Simulation summary

Within HSE06 ΔSCF on r²SCAN+rVV10 geometries, a Si atom (bonded to H and 3 Cl) of intact adsorbed SiHCl3 on a-Al$_{2}$O$_{3}$ (7.2 F/nm²) (0.90 nm⁻² coverage) (remark: its lab check passed, but had no case like this; one small patch, and a learned potential made the glass; the surface is metastable, as it has a lower form; at best metastable, as a reacted form is lower) is found to have a binding energy E$_{b}$ of the silicon 2p3/2 level with respect to the vacuum level of the surface without adsorbates (calibrated to one measured line) of 109.73 eV.
Within r²SCAN ΔSCF on r²SCAN+rVV10 geometries, a surface Si atom (bonded to 4 N; 0.6 Å below the adsorbate-free surface's top heavy atom; one of 3 alike) beside intact adsorbed HNMe2 on pristine (10$\bar{1}$0) facet of β-phase Si$_{3}$N$_{4}$ (0.76 nm⁻² coverage) (remark: its lab check passed, but had no case like this; a bond of the surface opens) is found to have a binding energy E$_{b}$ of the silicon 2p3/2 level with respect to the vacuum level of the surface without adsorbates (calibrated to one measured line) of 108.24 eV, a Si 2p3/2 binding energy shift relative to the substrate peak of 0.85 eV, a ΔBE_initial(Si 2p3/2) vs. substrate peak of 0.95 eV and a Si 2p3/2 XPS shift due to final-state effects, measured from the substrate's own peak of -0.10 eV.
A surface Si atom (bonded to 2 Si and Ge, and to Al of the adsorbate; 0.1 Å below the adsorbate-free surface's top heavy atom) beside the adsorbed product of the step Si-H* + AlCl3 → Si-AlCl2* + HCl on Si$_{0.5}$Ge$_{0.5}$(100)-(2×1) slab whose dimer atoms each carry one H (0.82 nm⁻² coverage) was studied in PBEsol ΔSCF on r²SCAN+rVV10 geometries (remark: its lab check passed, but had no case like this; one random arrangement of the alloy; the product may have lower forms), where its binding energy E$_{b}$ of the silicon 2p3/2 level with respect to the vacuum level of the surface without adsorbates (calibrated to one measured line) equals 104.02 eV and its Si 2p3/2 binding energy shift relative to the substrate peak equals -0.06 eV.
A Si atom (bonded to 2 H and 2 I) of intact adsorbed SiH2I2 on clean anatase-TiO$_{2}$(101) slab (0.86 nm⁻² coverage) was studied in r²SCAN ΔSCF on r²SCAN+rVV10 geometries (remark: its lab check passed, but had no case like this; at best metastable, as a reacted form is lower), where its binding energy E$_{b}$ of the silicon 2p3/2 level with respect to the vacuum level of the surface without adsorbates (calibrated to one measured line) equals 107.52 eV.
Within r²SCAN ΔSCF on r²SCAN+rVV10 geometries, a surface Si atom (bonded to N and 2 Si, and to C of the adsorbate; 1.5 Å below the adsorbate-free surface's top heavy atom) beside reacted C2H4 (inserted into a surface Si-Si bond) on silicon (100) surface (2×1) whose dimers each carry one hydrogen atom and one NH$_{2}$ group, with all the groups on the same side of the row (0.85 nm⁻² coverage) (remark: other products may be lower) is found to have a binding energy E$_{b}$ of the silicon 2p3/2 level with respect to the vacuum level of the surface without adsorbates (calibrated to one measured line) of 104.10 eV, a Si 2p3/2 binding energy shift relative to the substrate peak of 0.85 eV, a ΔBE_initial(Si 2p3/2) vs. substrate peak of 0.29 eV and a Si 2p3/2 XPS shift due to final-state effects, measured from the substrate's own peak of 0.56 eV.
Within HSE06 ΔSCF on r²SCAN+rVV10 geometries, a Si atom (bonded to 2 H and 2 I, and to N of the surface) of intact adsorbed SiH2I2 on clean AlN(10$\bar{1}$0) slab (1.08 nm⁻² coverage) (remark: its lab check passed, but had no case like this; at best metastable, as a reacted form is lower) is found to have a binding energy E$_{b}$ of the silicon 2p3/2 level with respect to the vacuum level of the surface without adsorbates (calibrated to one measured line) of 106.93 eV.
Within RPBE ΔSCF on r²SCAN+rVV10 geometries, a surface Si atom (bonded to 4 Ni and Si, and to C of the adsorbate; level with the adsorbate-free surface's top heavy atom) beside intact adsorbed Ru(EtCp)2 on clean (010)-oriented NiSi surface (Pnma convention, b shorter than a and c) (0.44 nm⁻² coverage) (remark: its lab check passed, but had no case like this; the thin slab distorts; the surface is metastable, as it has a lower form; partly dissociated, with a bond stretched by over 18%) is found to have a Si 2p3/2 core-level binding energy relative to E$_{F}$ (calibrated against one experimental peak) of 99.53 eV and a Si 2p3/2 binding energy shift relative to the substrate peak of -0.15 eV.
Within PBEsol ΔSCF on r²SCAN+rVV10 geometries, a surface Si atom (bonded to 3 Co and 2 Si, and to N of the adsorbate; 0.1 Å above the adsorbate-free surface's top heavy atom; one of 3 alike) beside intact adsorbed HfCp(NMe2)3 on CoSi$_{2}$(111) (bare, Si-Co-Si termination) (0.91 nm⁻² coverage) (remark: its lab check passed, but had no case like this; partly dissociated, with a bond stretched by over 18%) is found to have a Si 2p3/2 core-level binding energy relative to E$_{F}$ (calibrated against one experimental peak) of 99.55 eV and a Si 2p3/2 binding energy shift relative to the substrate peak of -0.03 eV.
A surface Si atom (bonded to 3 C, and to Cl of the adsorbate; 0.2 Å below the adsorbate-free surface's top heavy atom; one of 2 alike) beside reacted SiCl4 (split into Cl3Si (on C and Si) and Cl (on Si)) on clean (11$\bar{2}$0) surface of the 4H polytype of SiC (0.93 nm⁻² coverage) was studied in PBEsol ΔSCF on r²SCAN+rVV10 geometries (remark: its lab check passed, but had no case like this; other products may be lower), where its binding energy E$_{b}$ of the silicon 2p3/2 level with respect to the vacuum level of the surface without adsorbates (calibrated to one measured line) equals 105.83 eV and its Si 2p3/2 binding energy shift relative to the substrate peak equals 0.27 eV.
Within HSE06 ΔSCF on r²SCAN+rVV10 geometries, a surface Si atom (bonded to 4 O; 3.1 Å below the adsorbate-free surface's top heavy atom) beside reacted Hf(OiPr)4 (split into C9H21HfO3 (on O) and C3H7O (on Si)) on a-SiO$_{2}$ (4.1 Si-CH$_{3}$/nm²) (0.34 nm⁻² coverage) (remark: its lab check passed, but had no case like this; one small patch, and a learned potential made the glass; other products may be lower) is found to have a binding energy E$_{b}$ of the silicon 2p3/2 level with respect to the vacuum level of the surface without adsorbates (calibrated to one measured line) of 108.17 eV and a Si 2p3/2 binding energy shift relative to the substrate peak of 0.06 eV.
A Si atom (bonded to 4 O) of intact adsorbed Si(OEt)4 on clean Ge(100)-p(2×2) with buckled dimers (0.78 nm⁻² coverage) was studied in HSE06 ΔSCF on r²SCAN+rVV10 geometries (remark: its lab check passed, but had no case like this), where its binding energy E$_{b}$ of the silicon 2p3/2 level with respect to the vacuum level of the surface without adsorbates (calibrated to one measured line) equals 107.85 eV.
A Si atom (bonded to 3 H and N, and to 2 Cu of the surface) of intact adsorbed (di-sec-butylamino)silane on adsorbate-free Cu (111) facet (1.14 nm⁻² coverage) was studied in RPBE ΔSCF on r²SCAN+rVV10 geometries (remark: its lab check passed, but had no case like this), where its Si 2p3/2 core-level binding energy relative to E$_{F}$ (calibrated against one experimental peak) equals 100.50 eV.
Within PBEsol ΔSCF on r²SCAN+rVV10 geometries, a surface Si atom (bonded to 2 Si and 3 Ti, and to C of the adsorbate; 0.1 Å below the adsorbate-free surface's top heavy atom; one of 2 alike) beside intact adsorbed CF2 on clean C54 TiSi$_{2}$(001) surface (0.64 nm⁻² coverage) (remark: its lab check passed, but had no case like this; the thin slab distorts; the surface is metastable, as it has a lower form; at best metastable, as a reacted form is lower) is found to have a Si 2p3/2 core-level binding energy relative to E$_{F}$ (calibrated against one experimental peak) of 99.42 eV and a Si 2p3/2 binding energy shift relative to the substrate peak of 0.27 eV.
A Si atom (bonded to H and Cl, and to 3 Mo of the surface) of intact adsorbed SiH3Cl on adsorbate-free Mo (110) facet (0.89 nm⁻² coverage) was studied in RPBE ΔSCF on r²SCAN+rVV10 geometries (remark: its lab check passed, but had no case like this; at best metastable, as a reacted form is lower), where its Si 2p3/2 core-level binding energy relative to E$_{F}$ (calibrated against one experimental peak) equals 100.70 eV.
Within PBEsol ΔSCF on r²SCAN+rVV10 geometries, a Si atom (bonded to H and 3 C, and to Hf of the surface) of intact adsorbed SiHMe3 on clean m-HfO$_{2}$(001) (0.95 nm⁻² coverage) (remark: its lab check passed, but had no case like this; the surface is metastable, as it has a lower form; at best metastable, as a reacted form is lower) is found to have a binding energy E$_{b}$ of the silicon 2p3/2 level with respect to the vacuum level of the surface without adsorbates (calibrated to one measured line) of 106.31 eV.
A Si atom (bonded to N and 3 C) of intact adsorbed SiMe3(NMe2) on amorphous Ta2O5 with 4.7 OH per nm² (coverage 0.79 per nm²) was studied in HSE06 ΔSCF on r²SCAN+rVV10 geometries (remark: its lab check passed, but had no case like this; one small patch, and a learned potential made the glass; the surface is metastable, as it has a lower form; at best metastable, as a reacted form is lower), where its binding energy E$_{b}$ of the silicon 2p3/2 level with respect to the vacuum level of the surface without adsorbates (calibrated to one measured line) equals 105.29 eV.
A Si atom (in C2H6ClSi; bonded to 2 C and Cl, and to O of the surface) of reacted SiMe2Cl2 (split into C2H6ClSi (on O and Zr) and Cl (on Zr)) on bare monoclinic ZrO2(-111) (coverage 0.75 per nm²) was studied in r²SCAN ΔSCF on r²SCAN+rVV10 geometries (remark: its lab check passed, but had no case like this; other products may be lower), where its binding energy E$_{b}$ of the silicon 2p3/2 level with respect to the vacuum level of the surface without adsorbates (calibrated to one measured line) equals 106.99 eV.
A Si atom (bonded to 4 W of the surface) of reacted SiI4 (split into Si (on W) and 4 × I (on W)) on bare W(110) (coverage 0.88 per nm²) was studied in PBEsol ΔSCF on r²SCAN+rVV10 geometries (remark: its lab check passed, but had no case like this; other products may be lower), where its Si 2p3/2 core-level binding energy relative to E$_{F}$ (calibrated against one experimental peak) equals 98.36 eV.